Na3Li(SO4)2·6H2O (#161)
functional: r2SCAN+rVV10
cohesive energy (Ec): 3.96 eV per atom

AgIO3 (Pca21)
functional: r2SCAN meta-GGA
cohesive energy (Ec): 2.85 eV per atom